Calculated properties

[r2SCAN] w-BN (space group P63mc), at 5 GPa: average electron effective mass = 0.40 m₀
[PBE] rock-salt ClRb: average electron effective mass = 0.44 m₀; vs experimental value: electron mass 1.03 m_e (polaron mass, cyclotron resonance)
[PBE+D3(BJ)] cubic BAs (space group F-43m), +1.5% uniaxial strain along [111]: average electron effective mass = 0.30 m₀
[WC] AsBaLi (space group P6̄m2), at p = 1.5 GPa: average electron effective mass = 0.11 m₀
[PBEsol] AlAsIn₂P₂ (space group I4̄m2): average electron effective mass = 0.08 m₀
[PBE+D3(BJ)] low quartz (O₂Si), biaxial ε∥ = +2%, (0001) plane: average electron effective mass = 0.51 m₀; vs experimental value: O2Si (amorphous): electron mass 0.5 m_e (film, tunnelling effective mass, thermally grown thin oxide, Fowler-Nordheim tunnelling)
[LDA] B3 AlP: average electron effective mass = 0.31 m₀
[r2SCAN] ScInN2 (space group R-3m): average electron effective mass = 0.47 m₀